Calculations on the entrance complex for the HfCl₃ + SiH₃Cl abstraction channel of the gas-phase HfCl₄ + SiH₃ reaction (doublet) with PW6B95-D3(BJ)//ωB97X-D3(BJ) (remark: not checked against measurements; strong spin-orbit coupling is left out) yield an enthalpy minus the summed enthalpies of the isolated reactants, all at 298 K of -28.9 kJ mol⁻¹. Calculations on the product complex of the gas-phase ligand exchange WF6 + AlH(CH3)2 → WHF5 + Al(CH3)2F (singlet) with PBE0-D3(BJ)//ωB97X-D3(BJ) (remark: not checked against measurements) yield an enthalpy minus the summed enthalpies of the isolated reactants, all at 298 K of -140.4 kJ mol⁻¹. Calculations on an intermediate of the gas-phase ligand exchange MoF6 + Al(N(CH3)2)3 → Mo(N(CH3)2)F5 + Al(N(CH3)2)2F (singlet, with both the old and the new bonds) with r2SCAN-D4//ωB97X-D3(BJ) (remark: not checked against measurements) yield an enthalpy minus the summed enthalpies of the isolated reactants, all at 298 K of -150.7 kJ mol⁻¹. With r2SCAN-D4//ωB97X-D3(BJ), we obtain for an intermediate of the gas-phase ligand exchange Rh(Me-amd)(CO)2 + AlH3 → RhH(CO)2 + AlH2(Me-amd) (singlet, with both the old and the new bonds; Me-amd: N,N'-dimethylacetamidinate) (remark: not checked against measurements) an enthalpy minus the summed enthalpies of the isolated reactants, all at 298 K of -209.9 kJ mol⁻¹. With ωB97M-V//ωB97X-D3(BJ), we obtain for the reactant complex of the gas-phase oxidative addition RhCp + HCl → RhHCpCl (triplet) (remark: not checked against measurements) an enthalpy minus the summed enthalpies of the isolated reactants, all at 298 K of -45.0 kJ mol⁻¹. With r2SCAN-D4//ωB97X-D3(BJ), we obtain for the product complex of the gas-phase reaction HfCp2Cl2 + HOSiH2OSiH2OH → Hf(OSiH2OSiH2OH)CpCl2 + CpH (singlet; second reactant: a molecular model of a pair of neighbouring silanols; surface modeled: silica) (remark: not checked against measurements) an enthalpy minus the summed enthalpies of the isolated reactants, all at 298 K of -71.1 kJ mol⁻¹. Calculations on the reactant-complex minimum on the gas-phase potential energy surface for the oxidative addition PtCl₂(CO) + Si₂H₆ → Pt(SiH₃)₂Cl₂(CO) (singlet) with PW6B95-D3(BJ)//ωB97X-D3(BJ) (remark: not checked against measurements) yield an enthalpy minus the summed enthalpies of the isolated reactants, all at 298 K of -133.5 kJ mol⁻¹. Calculations on the gas-phase adduct of BCl₃ with N₂H₄ preceding protonolysis to BCl₂NHNH₂ and HCl (singlet) with PW6B95-D3(BJ)//ωB97X-D3(BJ) (remark: not checked against measurements) yield an enthalpy minus the summed enthalpies of the isolated reactants, all at 298 K of -119.5 kJ mol⁻¹. Calculations on the reactant-side complex on the gas-phase pathway from Al(CH₃)₃ + SiH₃NHSiH₃ to Al(N(SiH₃)₂)(CH₃)₂ + CH₄ (singlet; second reactant: a molecular model of an imide bridge; surface modeled: silicon nitride) with ωB97M-V//ωB97X-D3(BJ) (remark: not checked against measurements) yield an enthalpy minus the summed enthalpies of the isolated reactants, all at 298 K of -70.4 kJ mol⁻¹. Calculations on the gas-phase adduct of Al(CH₃)₃ with HCOOH preceding protonolysis to Al(HCOO)(CH₃)₂ and CH₄ (singlet) with ωB97M-V//ωB97X-D3(BJ) (remark: not checked against measurements) yield an enthalpy minus the summed enthalpies of the isolated reactants, all at 298 K of -80.3 kJ mol⁻¹. Calculations on an intermediate complex in the ligand exchange InCl₃ + AlH₃ → InHCl₂ + AlH₂Cl in the gas phase (singlet, with both the old and the new bonds) with PBE0-D3(BJ)//ωB97X-D3(BJ) (remark: not checked against measurements) yield an enthalpy minus the summed enthalpies of the isolated reactants, all at 298 K of -141.5 kJ mol⁻¹. With r2SCAN-D4//ωB97X-D3(BJ), we obtain for the reactant-complex minimum on the gas-phase potential energy surface for the oxidative addition RhCl(PF₃) + N₂H₄ → Rh(NH₂)₂Cl(PF₃) (triplet) (remark: not checked against measurements) an enthalpy minus the summed enthalpies of the isolated reactants, all at 298 K of -115.4 kJ mol⁻¹. Calculations on an intermediate of the gas-phase ligand exchange TiF4 + Al(C2H5)3 → Ti(C2H5)F3 + Al(C2H5)2F (singlet, with both the old and the new bonds) with PBE0-D3(BJ)//ωB97X-D3(BJ) (remark: not checked against measurements) yield an enthalpy minus the summed enthalpies of the isolated reactants, all at 298 K of -67.5 kJ mol⁻¹. With PBE0-D3(BJ)//ωB97X-D3(BJ), we obtain for the reactant complex of the gas-phase reaction Si(CH3)3(N(CH3)2) + Si(OH)3(Si(OH)3) → Si(CH3)3(Si(OH)3) + Si(OH)3(N(CH3)2) (singlet; second reactant: a molecular model of an oxygen vacancy, which is an Si-Si bond; surface modeled: silica) (remark: not checked against measurements) an enthalpy minus the summed enthalpies of the isolated reactants, all at 298 K of -50.0 kJ mol⁻¹. Calculations on the reactant complex of the gas-phase abstraction InF3 + CH3 → InF2 + CH3F (doublet) with ωB97M-V//ωB97X-D3(BJ) (remark: not checked against measurements) yield an enthalpy minus the summed enthalpies of the isolated reactants, all at 298 K of -51.1 kJ mol⁻¹. Calculations on an intermediate of the gas-phase ligand exchange CuI + AlH3 → CuH + AlH2I (singlet, with both the old and the new bonds) with ωB97M-V//ωB97X-D3(BJ) (remark: not checked against measurements) yield an enthalpy minus the summed enthalpies of the isolated reactants, all at 298 K of -157.3 kJ mol⁻¹.